Computed values

* BiMg3As2P in Cm, No. 8: r²SCAN+rVV10 ρ_calc 4.93 g/cm³, decomposition energy (negative if stable) 47 meV/atom, atomization energy per atom 3.06 eV per atom
* NbMgYCaO6 in P21, No. 4: DFT-r2SCAN calculated min. direct gap 4.41 eV
* Be2B2O5 in C2, No. 5: DFT-HSE06 calculated min. direct gap 8.24 eV
* BaHg2As2O8 in P-1, No. 2: DFT-HSE06 calculated min. direct gap 3.67 eV
* TaC2O6 in P1: r²SCAN+rVV10 volume 12.9 A^3/atom
* CrCuSrF6 in P212121, No. 19: r²SCAN+U (remark: the magnetic order is undecided) net spin moment 0.33 μB/atom
* V2TiC3 in C2/m, No. 12: DFT-r2SCAN ΔH_f -0.69 eV per atom
* Re2BrCl7 in P21/c, No. 14: DFT-HSE06 calculated E_gap 2.44 eV
* Nb3S4 in P63/m: r²SCAN+rVV10 volume 19.3 A^3/atom
* AlFe4Ta2Si in P4/mmm, No. 123: DFT-r2SCAN bulk elastic modulus 177 GPa
* β-sodium ferrite: DFT-HSE06 calculated min. direct gap 4.69 eV, ρ_calc 3.38 g/cm³, decomposition energy (negative if stable) -65 meV/atom; vs measured: density = 3.36 g/cm³ (β, orthorhombic, calculated from X-ray cell)
* Zn2OSe in P21/c, No. 14: r²SCAN+rVV10 volume 17.2 A^3/atom
* In4YN5 in R3m, No. 160: DFT-r2SCAN ρ_calc 6.60 g/cm³, decomposition energy (negative if stable) 45 meV/atom, atomization energy per atom 4.19 eV per atom, Fermi-level density of states 0.03 per eV per atom
* Li9Ca2MgOF13 in I4/mmm: DFT-r2SCAN volume 9.5 A^3/atom
* TiTa2N3 in R-3m: DFT-r2SCAN shear modulus 204.6 GPa, Young's modulus E 510 GPa
* Ta2Hf6Mg3Na3N14 in R3, No. 146: DFT-PBEsol net spin moment 0.00 μB/atom